a shorted capacitor of polar (Pca21) HfO2 (111) between Ru(0001) electrodes, 6 cation planes thick, hcp Ru strained to fit the film, abrupt single-domain model, polarization counted from cubic fluorite, with 1/2 O removed and 1/2 F added for each outermost cation at its top interface, polarized away from the top interface, planes counted from the interface that the polarization points away from; r2SCAN+rVV10 (remark: not checked against measurements); DOS at the Fermi level in cation layer 1: 0.11 per eV per cation; DOS at the Fermi level in cation layer 2: 0.0053 per eV per cation; DOS at the Fermi level in cation layer 3: 0.00030 per eV per cation; DOS at the Fermi level in cation layer 4: 0.00036 per eV per cation; DOS at the Fermi level in cation layer 5: 0.0065 per eV per cation; DOS at the Fermi level in cation layer 6: 0.14 per eV per cation
short-circuited Pt/BaTiO3/Pt heterostructure (tetragonal P4mm film, all layers (001)-oriented), 17 cation planes thick, ending in TiO2, fcc Pt strained to fit the film, abrupt single-domain model, with Hf in place of all the outermost cations at its top interface, polarized toward the top interface, planes counted from the interface that the polarization points away from; r2SCAN+rVV10 (remark: not checked against measurements); DOS at the Fermi level in cation layer 1: 0.12 per eV per cation; DOS at the Fermi level in cation layer 2: 0.0083 per eV per cation; DOS at the Fermi level in cation layer 3: 0.0080 per eV per cation; DOS at the Fermi level in cation layer 4: 0.00018 per eV per cation; DOS at the Fermi level in cation layer 5: 0.00034 per eV per cation; DOS at the Fermi level in cation layer 6: 5e-06 per eV per cation